{"compound": "alpha-PbO2-type GeO2", "system": "+1.5% biaxial strain in the (001) plane, other dimensions held", "method": "HSE06", "theoretical minimum direct energy gap [eV]": 3.613, "measured": "unstrained GeO2 (rutile, P42/mnm): optical gap 5.35 eV (direct-allowed transition)"}